Computed values

Compound, Symmetry, Case, Theory, Remark, Surface energy [J/m2]
O3 V1 Zn1, P-1, "(001) slab, slab thickness = 15.0 Å", vdW-DF-C09, doubtful: it includes the strain energy of another functional's geometry, 0.67
Ba2 F6 Mg1, I4/mmm, "(100) slab, slab thickness = 4.0 Å", optPBE-vdW, doubtful: it includes the strain energy of another functional's geometry, 0.53
β-RbCrCl3, -, "(100) slab, slab thickness = 18.0 Å", AM05, not the ground state; doubtful: it includes the strain energy of another functional's geometry, 0.14
Fe1 Ni2, I4/mmm, "(110) slab, slab thickness = 8.7 Å", EAM (force field), -, 1.88
Ca2Cu3, P-3m1, "(11-20) surface, 8.2 Å film", DFT (r2SCAN), -, 0.91
F5 Fr2 O1 V1, I4mm, "(100) slab, slab thickness = 6.3 Å", DFT (PBEsol), -, 0.12
Ti3Sb, Pm-3m, "(111) surface, 9.5 Å film", rMS-RPBEl, doubtful: it includes the strain energy of another functional's geometry, 1.40
Ba4 Cl1 Sb1 Te2, I4/mmm, "(100) slab, slab thickness = 13.7 Å", DFT (r2SCAN), -, 0.30
NbVCo2, P4/mmm, "(110) surface, 3.9 Å film", DFT (PBEsol), -, 2.51
Cl4 Cu1 Li3, R3m, "(11-20) slab, slab thickness = 3.8 Å", r²SCAN+D3(BJ), -, 0.32
Au1 Pd3 Sn1, C2/c, "(001) slab, slab thickness = 4.6 Å", OFR2, doubtful: it includes the strain energy of another functional's geometry, 1.16
Hg3 Te4 Zn1, I-42m, "(100) slab, slab thickness = 16.0 Å", GAM, doubtful: it includes the strain energy of another functional's geometry, 0.22